First-principles data

compound	symmetry	system	functional	result
FeLa<sub>2</sub>O<sub>4</sub>	No. 139	-	AM05	net magnetic moment μ 0.42 μB per atom
MoSeS	P-3m1	-1.5% uniaxial strain along [11-20]	r2SCAN+D3(BJ)	lattice parameter a 3.230 Å; lattice parameter c 25.40 Å; density ρ 6.049 g cm⁻³; mean nearest-neighbour distance 2.456 Å; shortest center-to-vertex distance in the Se coordination polyhedron 2.505 Å; maximum first-shell Se–neighbour separation r<sub>max</sub> 2.517 Å
TaWSe<sub>2</sub>Te<sub>2</sub>	No. 156	-	rev-vdW-DF2	heat of formation -0.42 eV/atom
CdSnBr4	C2/m	-	GLLB-SC	electron effective mass m* 0.65 m₀
TiVP2	Imm2	+0.8% biaxial strain in the (010) plane	DFT-PBE	lattice parameter a 3.224 Å; b 3.237 Å; lattice parameter c 11.19 Å; density ρ 4.570 g cm⁻³; mean nearest-neighbour distance 2.437 Å; shortest center-to-vertex distance in the P coordination polyhedron 2.396 Å
InCu<sub>2</sub>Tm	No. 225	-	DFT-r2SCAN	net magnetic moment μ 0.42 μB per atom
CoIr	No. 166	-	SCAN	density of states N(E) averaged over approximately E<sub>F</sub> ± 0.4 eV 1.065 states/eV per atom; highest spin magnetic moment among all atomic sites 1.873 μB
Mn<sub>3</sub>CdSe<sub>4</sub>	No. 156	+0.8% (0001) biaxial strain	DFT-r2SCAN	net magnetic moment μ 1.88 μB per atom